Task: estimate the GGA-PBEsol result for Mg$_2$Co$_3$Ga (P6$_3$/mmc).
Answer: computed bandgap 0.00 eV

Q: What does OFR2 give for Zn$_6$Se$_5$Te (P31m)?
A: The computed bandgap is 1.31 eV.

Task: estimate the BLYP result for V2MoGe6 (C222).
Answer: computed bandgap 0.00 eV

Q: What does r2SCAN+rVV10 give for ordered PtGe$_{0.5}$Sn$_{0.5}$(001) surface (Pmmn) (13.7 Å film)?
A: The computed bandgap is 0.00 eV.

Q: What does HISS give for La$_3$SmN$_4$ (Pm$\bar{3}$m) (remark: doubtful: the run may have ended in a false, metastable or unconverged electronic or spin state)?
A: The computed bandgap is 0.00 eV.

Q: What does HSE give for Nb$_{10}$Ge$_7$ (P$\bar{3}$1m)?
A: The computed bandgap is 0.00 eV.

Task: estimate the HSE result for Sr$_3$Au$_4$Al$_2$(010) surface (C2/m) (9.1 Å film).
Answer: computed bandgap 0.00 eV

Q: What does HSE12 give for Zn$_2$SiO$_4$(101) surface (I$\bar{4}$2m) (8.1 Å film)?
A: The computed bandgap is 5.18 eV.
Measurements on bulk Zn2SiO4 (willemite, R-3) find a band gap of 5.4 eV.

Q: What does GGA-PBEsol give for the (010) surface of SnHgS2 (P-1) (10.4 Å film)?
A: The computed bandgap is 0.00 eV.

Task: estimate the HISS result for Ca$_6$Pt$_5$Au(001) surface (Immm) (14.7 Å film).
Answer: computed bandgap 0.00 eV

Task: estimate the HSE result for Ta$_3$Mo(010) surface (Immm) (9.2 Å film).
Answer: computed bandgap 0.00 eV

Task: estimate the HSE result for TiPdNiSn(110) surface (F$\bar{4}$3m) (4.4 Å film).
Answer: computed bandgap 0.00 eV

Q: What does sX-LDA give for the (110) surface of CaBiO2Cl (P21/m) (10.2 Å film)?
A: The computed bandgap is 3.93 eV.

Q: What does r²SCAN give for Hf$_2$Ir(100) surface (I4/mmm) (4.9 Å film)?
A: The computed bandgap is 0.00 eV.

Q: What does r²SCAN give for a (101)-oriented film of ZrCo$_2$Ni$_4$ (about 11 Å thick (on the ordered crystal's own axes), with Pt for the outermost Ni)?
A: The computed bandgap is 0.00 eV.

Q: What does HSE give for ordered Zn$_{0.5}$Hg$_{0.5}$S$_{0.25}$Se$_{0.75}$ (Cm)?
A: The computed bandgap is 0.69 eV.

Task: estimate the mBEEF result for tetragonal perovskite CsSrCl$_3$.
Answer: computed bandgap 6.18 eV

Q: What does HSE give for HfTiSi(010) surface (Pnma) (3.6 Å film)?
A: The computed bandgap is 0.00 eV.

Task: estimate the r²SCAN result for SrCaAg(001) surface (C2/m) (7.2 Å film).
Answer: computed bandgap 0.00 eV

Q: What does HSE give for SrCaSeS3 (Aem2)?
A: The computed bandgap is 1.92 eV.

Task: estimate the HSE result for BeSnPSb (Cc).
Answer: computed bandgap 0.65 eV

Task: estimate the HSE result for RbSnCl$_2$I(110) surface (P2$_1$/m) (9.2 Å film).
Answer: computed bandgap 4.07 eV

Task: estimate the r2SCAN+SOC result for LaPd$_2$GeSb(110) surface (P4/nmm) (8.9 Å film).
Answer: computed bandgap 0.00 eV

Q: What does HISS give for VNbO$_4$(100) surface (Cmm2) (9.9 Å film)?
A: The computed bandgap is 0.00 eV.

Task: estimate the HISS result for the (100) surface of Mg2CdZn2Se5 (Imm2) (6.2 Å film).
Answer: computed bandgap 3.42 eV

Q: What does GGA-PBEsol give for CsPdTe(010) surface (C2/m) (9.1 Å film) (remark: doubtful: the gap is so narrow that the bands may be crossed or inverted)?
A: The computed bandgap is 0.12 eV.

Q: What does r²SCAN give for Ta2NbSe3 (R32)?
A: The computed bandgap is 0.00 eV.

Q: What does HSE give for MnFeCoNi(11$\bar{2}$0) surface (P3m1) (4.9 Å film)?
A: The computed bandgap is 0.00 eV.

Q: What does GGA-PBEsol give for Pd$_2$CuSn$_4$(10$\bar{1}$1) surface (R$\bar{3}$m) (11.0 Å film)?
A: The computed bandgap is 0.00 eV.

Task: estimate the HSE result for RbSrSb(100) surface (P4/nmm) (14.0 Å film).
Answer: computed bandgap 1.28 eV

Task: estimate the r²SCAN result for ordered Ba$_{0.5}$Sr$_{0.5}$AgSbSe$_3$ (Pm).
Answer: computed bandgap 0.84 eV

Q: What does HSE give for LaAgOSe(100) surface (P4/nmm) (10.2 Å film)?
A: The computed bandgap is 1.62 eV.